First-principles data

- tetragonal LiLuOSe (space group P4/nmm, No. 129): r2SCAN shifted to the HSE06 gap real part of the refractive index at 589 nm with the electric field perpendicular to c 2.42, refractive index n in the crystallographic c direction at λ = 589 nm 2.29
- monoclinic C22H17N (space group C2, No. 5): r2SCAN+rVV10 shifted to the HSE06 gap 589 nm refractive index along an indicatrix axis inclined at 40° to a 1.74, index of refraction for b-polarized light (589 nm) 1.95, refractive index n for 589 nm light polarised at 36° to the c axis 2.17
- Rb2Sn2SbP (space group P3m1): r2SCAN shifted to the HSE06 gap with spin–orbit coupling real part of the refractive index at 589 nm with the electric field perpendicular to c 4.17, refractive index n in the crystallographic c direction at λ = 589 nm 2.94
- orthorhombic RbScP2S6 (space group Fdd2, No. 43): r2SCAN+rVV10 shifted to the HSE06 gap n_a(589 nm) 2.12, index of refraction for b-polarized light (589 nm) 2.15, refractive index n in the crystallographic c direction at λ = 589 nm 2.28
- triclinic C12H34Cl6O14Tb2 (space group P-1, No. 2): r2SCAN+rVV10 shifted to the HSE06 gap refractive index n for 589 nm light polarised at 28° to the c axis 1.63, refractive index at 589 nm in a direction 55° from the b axis 1.66, 589 nm refractive index along an indicatrix axis inclined at 54° to a 1.68
- tetragonal Ag2HgGeS4 (space group I-42m, No. 121): r2SCAN shifted to the HSE06 gap real part of the refractive index at 589 nm with the electric field perpendicular to c 2.79, refractive index n in the crystallographic c direction at λ = 589 nm 2.92
- hexagonal BiSF (space group P6_3/mmc, No. 194): r2SCAN shifted to the HSE06 gap real part of the refractive index at 589 nm with the electric field perpendicular to c 3.00, refractive index n in the crystallographic c direction at λ = 589 nm 3.58
- tetragonal Cs2PbI2Br2 (space group I4/mmm, No. 139): r2SCAN shifted to the HSE06 gap with spin–orbit coupling real part of the refractive index at 589 nm with the electric field perpendicular to c 2.14, refractive index n in the crystallographic c direction at λ = 589 nm 2.21
- monoclinic NbVIr2Ge2 (space group Pm, No. 6): r2SCAN shifted to the HSE06 gap refractive index n for 589 nm light polarised at 31° to the c axis 6.26, 589 nm refractive index along an indicatrix axis inclined at 12° to a 6.36, index of refraction for b-polarized light (589 nm) 6.48
- NaPdPSe4 (space group I4/mcm): r2SCAN+rVV10 shifted to the HSE06 gap real part of the refractive index at 589 nm with the electric field perpendicular to c 2.56, refractive index n in the crystallographic c direction at λ = 589 nm 3.47
- CsTlGeOSe2 (space group C2/m): r2SCAN+rVV10 shifted to the HSE06 gap index of refraction for b-polarized light (589 nm) 2.29, refractive index at 589 nm nearly normal to the ab plane 2.34, 589 nm refractive index along an indicatrix axis inclined at 3° to a 2.54
- Pb2O3 (space group Pnma): r2SCAN shifted to the HSE06 gap n_a(589 nm) 3.24, index of refraction for b-polarized light (589 nm) 2.40, refractive index n in the crystallographic c direction at λ = 589 nm 2.90
- monoclinic ZnNiSi2O6 (space group C2/c, No. 15): r2SCAN+U shifted to the HSE06 gap 589 nm refractive index along an indicatrix axis inclined at 9° to a 1.73, index of refraction for b-polarized light (589 nm) 1.74, refractive index at 589 nm nearly normal to the ab plane 1.77
- monoclinic CaNbF6 (space group C2, No. 5): r2SCAN shifted to the HSE06 gap index of refraction for b-polarized light (589 nm) 1.51, n_a(589 nm) 1.52, refractive index n in the crystallographic c direction at λ = 589 nm 1.53
- monoclinic Cd2SiF8 (space group C2/m, No. 12): r2SCAN shifted to the HSE06 gap index of refraction for b-polarized light (589 nm) 1.48, refractive index at 589 nm nearly normal to the ab plane 1.50, 589 nm refractive index along an indicatrix axis inclined at 9° to a 1.51
- monoclinic Li2Tl2USe4 (space group C2/m, No. 12): r2SCAN+rVV10 shifted to the HSE06 gap 589 nm refractive index along an indicatrix axis inclined at 3° to a 2.56, refractive index at 589 nm nearly normal to the ab plane 2.64, index of refraction for b-polarized light (589 nm) 2.68
- trigonal WMo2Te2Se4 (space group P3m1, No. 156): r2SCAN shifted to the HSE06 gap with spin–orbit coupling real part of the refractive index at 589 nm with the electric field perpendicular to c 4.63, refractive index n in the crystallographic c direction at λ = 589 nm 3.47
- monoclinic KCu2H3S2O10 (space group C2/m, No. 12): r2SCAN shifted to the HSE06 gap refractive index n for 589 nm light polarised at 24° to the c axis 1.63, index of refraction for b-polarized light (589 nm) 1.67, 589 nm refractive index along an indicatrix axis inclined at 52° to a 1.76
- monoclinic CdGeI4 (space group C2/m, No. 12): r2SCAN+rVV10 shifted to the HSE06 gap refractive index at 589 nm nearly parallel to a* 2.65, refractive index n for 589 nm light polarised at 3° to the c axis 2.75, index of refraction for b-polarized light (589 nm) 2.78
- TlCaFe2Br8 (space group P1): r2SCAN+U+rVV10 shifted to the HSE06 gap index of refraction for b-polarized light (589 nm) 2.02, refractive index at 589 nm nearly parallel to a* 2.03, refractive index at 589 nm nearly normal to the ab plane 2.10
- monoclinic RbAgNdCl5 (space group C2/c, No. 15): r2SCAN+rVV10 shifted to the HSE06 gap refractive index n for 589 nm light polarised at 30° to the c axis 1.72, 589 nm refractive index along an indicatrix axis inclined at 47° to a 1.75, index of refraction for b-polarized light (589 nm) 1.76
- C6H16Cl6N4O4Re (space group P-1): r2SCAN+rVV10 shifted to the HSE06 gap refractive index n for 589 nm light polarised at 62° to the c axis 1.70, refractive index n for 589 nm light polarised at 30° to the c axis 1.84, refractive index at 589 nm in a direction 33° from the b axis 2.02
- Ag3Sc(PO4)2 (space group C2/m): r2SCAN shifted to the HSE06 gap refractive index n for 589 nm light polarised at 24° to the c axis 1.88, index of refraction for b-polarized light (589 nm) 1.91, 589 nm refractive index along an indicatrix axis inclined at 17° to a 1.93
- monoclinic Sn2VCl6 (space group P2_1/c, No. 14): r2SCAN+U+rVV10 shifted to the HSE06 gap index of refraction for b-polarized light (589 nm) 2.10, refractive index n for 589 nm light polarised at 18° to the c axis 2.14, 589 nm refractive index along an indicatrix axis inclined at 17° to a 2.15